First-principles data

1. VCrCSi (space group R3m): DFT (PBEsol) calculated band gap Eg 0.00 eV
2. CuBiS₂ (space group R3̄m): DFT (PBEsol) (remark: doubtful: the gap is so narrow that the bands may be crossed or inverted) calculated band gap Eg 0.10 eV; vs experimental value: CuBiS2 (Pnma): band gap = 1.65 eV (approximate value)
3. half-Heusler titanium nickel tin (space group F4̄3m), ε_biax = +1.5% in the (001) plane: GW (G0W0 from PBE) calculated band gap Eg 0.61 eV
4. Zn2PI, sheet: HSE06@PBE calculated band gap Eg 2.12 eV